Simulation summary

[r2SCAN meta-GGA] CdBe3S4 (R3m, rhombohedral): lattice thermal conductivity along a at 300 K by the Boltzmann equation in r2SCAN = 20.20 W/(m K), lattice thermal conductivity along b at 300 K by the Boltzmann equation in r2SCAN = 20.20 W/(m K), lattice thermal conductivity along c at 300 K by the Boltzmann equation in r2SCAN = 8.47 W/(m K), free path beyond which half of the heat is carried at 300 K by the Boltzmann equation in r2SCAN = 28.9 nm, mean lattice thermal conductivity with one isotope of each element at 300 K by the Boltzmann equation in r2SCAN = 16.84 W/(m K), share of the heat-carrying phonons' scattering that is by four-phonon collisions at 300 K by the Boltzmann equation in r2SCAN = 9.8 %
[HSE06 hybrid DFT] ZnSiAsP (Cc): theoretical least direct gap = 1.81 eV
[linear response in r²SCAN] SrNi4Cu8 (I4/mmm, tetragonal): electron-phonon coupling λ = 0.15
[r2SCAN meta-GGA] TiNb2C2 (R-3m), (0001) surface: work function = 4.7 eV
[r2SCAN meta-GGA] Mn5Ga3 (P63/mcm), (11-21) surface: surface energy = 1.6 J/m2
[r2SCAN meta-GGA] HfZr2C2 (C2/m, monoclinic), (0 1 0) surface plane: surface energy = 2.4 J/m2
[r²SCAN+rVV10] 1T-tin diselenide (P-3m1, trigonal), (0001) surface plane: surface energy = 0.1 J/m2
[isotropic Eliashberg theory in r²SCAN] Mo2BeB (Amm2): superconducting temperature by isotropic Eliashberg theory in r2SCAN = 1.3 K